LDA gives MgZnGeSiP4 in I-4 a mean electron mass of 0.49 electron masses.
r²SCAN predicts that CsNaCdS2 in P3m1 has a mean electron mass of 0.24 electron masses.
PBEsol predicts that CaPtH2 in R-3m has a mean electron mass of 0.19 electron masses.
r2SCAN+D3(BJ)-ATM predicts that Li2AlGaS3Se in P1 has a mean electron mass of 0.44 electron masses.
PBEsol predicts that La4Sc2O9 in P3m1 (remark: doubtful) has a mean electron mass of 1.53 electron masses.
PBEsol gives NaAgCd4Ga2Se8 in Pm a mean electron mass of 0.08 electron masses.
HLE16 predicts that BeO2 in Pa-3 has a mean electron mass of 2.32 electron masses.
PBEsol gives Ba2SrO3 in P-3m1 a mean electron mass of 0.51 electron masses.